NbS$_2$ (space group R$\bar{3}$m), +2.4% biaxial strain parallel to (0001) by GFN1-xTB (tight binding) -> density of states within about 0.2 eV of the Fermi level 1.203 states/eV per atom, mean Fermi velocity 1.660 10⁵ m/s, energy relative to the unstrained cell 5.911 meV/atom, mean in-plane stress, positive in tension 1.948 GPa
MnWN2 (space group P63/mmc) by PBEsol+SOC -> density of states within about 0.2 eV of the Fermi level 0.407 states/eV per atom, largest spin moment on one atom 2.366 μB, largest orbital moment on one atom, in size 0.028 μB
TiNi$_5$Cu$_2$ (space group I4/mmm), +1.6% biaxial strain parallel to (001) by GAM (remark: doubtful: the average over energy may be far from the value at the Fermi level itself, and can even change the other way) -> density of states within about 0.2 eV of the Fermi level 0.578 states/eV per atom
MgYCu2 (space group P63/mmc), at 20 GPa by LDA (VWN) -> density of states within about 0.2 eV of the Fermi level 0.695 states/eV per atom